First-principles data

Formula, System, Functional, Remark, Result
Si at the Σ11 (113)[1-10] symmetric tilt grain boundary in bcc Mo, one solute atom per 0.99 nm², DFT (PBEsol), only its sign in r2SCAN was checked against measurements, "Rice-Wang strengthening energy per solute atom (positive = strengthening, negative = embrittling), solute left at its as-cleaved site -0.25 eV"
Cu (fcc) sigma-9 (221)[1-10] symmetric tilt boundary containing Pd, areal solute density 1/0.77 nm⁻², DFT (r2SCAN), only its sign was checked against measurements, "Rice-Wang strengthening energy per solute atom (positive = strengthening, negative = embrittling), solute left at its as-cleaved site -0.01 eV; segregation-induced change in ideal work of fracture per unit area, solute staying at its as-cleaved site 0.00 J m⁻²"
interstitial F at the (211) twin boundary in C11b MoSi2, one solute atom per 0.85 nm², DFT (PBEsol), not checked against measurements, "Rice-Wang strengthening energy per solute atom (positive = strengthening, negative = embrittling), solute left at its as-cleaved site -3.60 eV"
"interstitial C at the MoSi2(110)/TaN(0001) coincidence interface (tetragonal MoSi2, N-terminated WC-type TaN)", "0.71 nm² of interface per solute atom, surface cell ratio 4:9, relative rotation 0.1°, residual TaN strain 2.8% / 2.5%", RPBE, "the same calculation in r2SCAN missed its lab check; an idealized interface, with no sites tried inside the TaN; the fracture surfaces are metastable", "Rice-Wang change in work of separation per solute atom, solute on the TaN fracture surface (negative if embrittling) 1.07 eV"
Si at an Al site of the [1-10] Σ3 (112) symmetric tilt grain boundary in ordered L1_2 Al3Sc, areal solute density 1/1.64 nm⁻², DFT (PBEsol), not checked against measurements; the cut leaves faces that lie above the crystal's plain ones, "Rice-Wang strengthening energy per solute atom (positive = strengthening, negative = embrittling), solute in its most stable site on either fracture surface -0.19 eV"
Si-site Zn at the (110) twin boundary in NiSi (MnP structure type), areal solute density 1/0.68 nm⁻², RPBE, not checked against measurements; the fracture surfaces are metastable, "Rice-Wang strengthening energy per solute atom (positive = strengthening, negative = embrittling), solute in its most stable site on either fracture surface -0.03 eV"
Mg impurity at the (11-21) symmetric tilt boundary with [1-100] tilt axis in hexagonal close-packed Ru, areal solute density 1/0.84 nm⁻², DFT (PBEsol), only its sign in r2SCAN was checked against measurements, "Rice-Wang strengthening energy per solute atom (positive = strengthening, negative = embrittling), solute in its most stable site on either fracture surface -1.96 eV"
S substituting for Al at the Σ5 (310)[001] symmetric tilt grain boundary in CsCl-type NiAl, one solute atom per 0.78 nm², DFT (PBEsol), "not checked against measurements; a lower, rearranged form isn't counted", "Rice-Wang strengthening energy per solute atom (positive = strengthening, negative = embrittling), solute in its most stable site on either fracture surface -1.11 eV"
Sb substituting for Si at the coincidence interface of tetragonal WSi2(110) with Si-terminated 3C-SiC(111), "0.71 nm² of interface per solute atom, surface cell ratio 4:9, relative rotation 0.2°, residual SiC strain -1.7% / -2.5%", DFT (PBEsol), "the same calculation in r2SCAN missed its lab check; an idealized interface, with no sites tried inside the SiC; includes a transfer of charge that parted faces wouldn't have", "Rice-Wang change in work of separation per solute atom, solute on the SiC fracture surface (negative if embrittling) -1.97 eV"
Ta_Si at the Σ11 (113)[1-10] symmetric tilt grain boundary in CaF2-type CoSi2, areal solute density 1/0.94 nm⁻², DFT (r2SCAN), not checked against measurements; the host has moments that may be an artifact; the fracture surfaces are metastable, "Rice-Wang strengthening energy per solute atom (positive = strengthening, negative = embrittling), solute in its most stable site on either fracture surface -0.08 eV; ΔW_sep per unit area with the solute on its preferred fracture surface, at the most stable site -0.01 J m⁻²; surface binding energy of the solute with respect to a substitutional site in bulk CoSi2, most stable site on either fracture surface, negative for binding -0.67 eV"
interstitial C at the coincidence interface of C54 TiSi2(001) with two sheets of graphene, "one solute atom per 0.59 nm², matched at 1:4 surface cells, rotated by 0.1°, graphene strained by -2.8% and -3.4%, with a the shortest axis and c the longest", r2SCAN+rVV10, "the same calculation in r2SCAN missed its lab check; an idealized interface, with no sites tried inside the graphene; may not be fully relaxed", Rice-Wang strengthening energy per solute atom (negative if embrittling) with the solute on the graphene fracture surface 6.06 eV; change in the work of separation per area (solute on the graphene fracture surface) 1.65 J/m²
Sn at the Ta-terminated Cu(111)/B1-TaN(111) coincidence interface, "0.72 nm² of interface per solute atom, surface cell ratio 13:9, relative rotation 13.9°, residual TaN strain -2.3% / -2.3%", DFT (r2SCAN), "this method missed its lab check; an idealized interface, with no sites tried inside the TaN; the partner has distorted; the conductor would break within itself first", "Rice-Wang ΔW_sep per solute, solute retained on the cleaved Cu surface (< 0 embrittling) -1.19 eV; areal change in interface separation energy caused by the solute, solute left on the Cu surface -0.26 J m⁻²"
Sn_Al at the (101)[010] symmetric tilt grain boundary in θ-CuAl2, areal solute density 1/0.92 nm⁻², DFT (PBEsol), not checked against measurements; a lower structure of the clean boundary exists, "Rice-Wang strengthening energy per solute atom (positive = strengthening, negative = embrittling), solute in its most stable site on either fracture surface -0.62 eV"
Cl at the coincidence interface of Mo(110) with Ru(0001), "one solute atom per 1.05 nm², matched at 15:16 surface cells, rotated by 24.7°, Ru strained by 3% and 0.9%", DFT (r2SCAN), "this method missed its lab check; an idealized interface, with no sites tried inside the Ru", "Rice-Wang ΔW_sep per solute, solute retained on the cleaved Ru surface (< 0 embrittling) -4.51 eV; areal change in interface separation energy caused by the solute, solute left on the Ru surface -0.69 J m⁻²"
bcc W symmetric tilt Σ9 (114)/[1-10] GB with H solute, areal solute density 1/0.85 nm⁻², DFT (r2SCAN), only its sign was checked against measurements, "Rice-Wang strengthening energy per solute atom (positive = strengthening, negative = embrittling), solute in its most stable site on either fracture surface -0.91 eV; ΔW_sep per unit area with the solute on its preferred fracture surface, at the most stable site -0.17 J m⁻²"
interfacial Cu in the Mo(110)/Ti-TiN(111) coincidence interface (Ti-terminated TiN), "0.98 nm² of interface per solute atom, surface cell ratio 14:13, relative rotation 0.8°, residual TiN strain 0.2% / -2.7%", DFT (r2SCAN), "this method missed its lab check; an idealized interface, with no sites tried inside the TiN", "Rice-Wang change in work of separation per solute atom, solute on the TiN fracture surface (negative if embrittling) -0.44 eV; change in work of separation per unit area, solute on the TiN fracture surface -0.07 J m⁻²"
Al substituting for Ti at the coincidence interface of C54 TiSi2(001) with Si-terminated 3C-SiC(111), "one solute per 0.59 nm² of interface, 3:7 surface-cell match, rotation angle 10.7°, SiC under 1.6% and 1% in-plane strain, a shortest, c longest", RPBE, "the same calculation in r2SCAN missed its lab check; an idealized interface, with no sites tried inside the SiC; includes a transfer of charge that parted faces wouldn't have", "Rice-Wang change in work of separation per solute atom, solute on the SiC fracture surface (negative if embrittling) -0.75 eV"
Si at the coincidence interface of Ru(0001) with N-terminated TiN(111), "one solute atom per 1.01 nm², matched at 16:13 surface cells, rotated by 13.9°, TiN strained by 0.3% and 0.3%", DFT (r2SCAN), "this method missed its lab check; an idealized interface, with no sites tried inside the TiN", "Rice-Wang ΔW_sep per solute, solute retained on the cleaved Ru surface (< 0 embrittling) -0.59 eV; areal change in interface separation energy caused by the solute, solute left on the Ru surface -0.09 J m⁻²"
Mg segregant at the Al-terminated Rh(111)/α-Al2O3(0001) coincidence interface, "0.75 nm² of interface per solute atom, surface cell ratio 3:1, relative rotation 30°, residual Al2O3 strain -2.2% / -2.2%", DFT (PBEsol), "the same calculation in r2SCAN missed its lab check; an idealized interface, with no sites tried inside the Al2O3; the cell's two interfaces act on each other across the thin layer; a lower structure may exist; a lower, rearranged form isn't counted", "Rice-Wang ΔW_sep per solute, solute retained on the cleaved Rh surface (< 0 embrittling) -0.27 eV"
tin at the coincidence interface of copper (111) with silicon-terminated 3C-SiC(111), "0.72 nm² of interface per solute atom, surface cell ratio 13:9, relative rotation 13.9°, residual SiC strain -1.4% / -1.4%", RPBE, "the same calculation in r2SCAN missed its lab check; an idealized interface, with no sites tried inside the SiC; the conductor would break within itself first; includes a transfer of charge that parted faces wouldn't have", "Rice-Wang change in work of separation per solute atom, solute on the SiC fracture surface (negative if embrittling) -1.63 eV"
S_Ru substitutional defect at the RuAl(110)/Ti(0001) coincidence-lattice interface, "1 solute per 1.26 nm², 10:18 surface unit cell match, twist angle 5.3°, Ti strain -2.2% and -4.2%", DFT (r2SCAN), "this method missed its lab check; an idealized interface, with no sites tried inside the Ti; the conductor would break within itself first", "Rice-Wang ΔW_sep per solute, solute retained on the cleaved Ti surface (< 0 embrittling) -3.39 eV; areal change in interface separation energy caused by the solute, solute left on the Ti surface -0.43 J m⁻²"
H solute atom at the [001] symmetric tilt Σ5 (310) grain boundary in face-centred cubic Rh, areal solute density 1/0.91 nm⁻², DFT (PBEsol), only its sign in r2SCAN was checked against measurements, "Rice-Wang strengthening energy per solute atom (positive = strengthening, negative = embrittling), solute in its most stable site on either fracture surface -0.45 eV"
interstitial B at the coincidence interface of Si-terminated CoSi2(111) with Ti(0001), "one solute atom per 0.86 nm², matched at 7:12 surface cells, rotated by 10.9°, Ti strained by -2.2% and -2.2%", DFT (r2SCAN), "this method missed its lab check; an idealized interface, with no sites tried inside the Ti; the partner has distorted; the fracture surfaces are metastable; the host has moments that may be an artifact; the interface was relaxed in a higher electronic state; the conductor would break within itself first", "Rice-Wang change in work of separation per solute atom, solute on the CoSi2 fracture surface (negative if embrittling) 1.53 eV; change in work of separation per unit area, solute on the CoSi2 fracture surface 0.29 J m⁻²"
Sb on the Si sublattice at the Σ5 (310)[001] symmetric tilt GB of NiSi2 with the fluorite structure, areal solute density 1/0.92 nm⁻², DFT (PBEsol), not checked against measurements; the fracture surfaces are metastable; the cut leaves faces that lie above the crystal's plain ones, "Rice-Wang strengthening energy per solute atom (positive = strengthening, negative = embrittling), solute in its most stable site on either fracture surface -1.71 eV"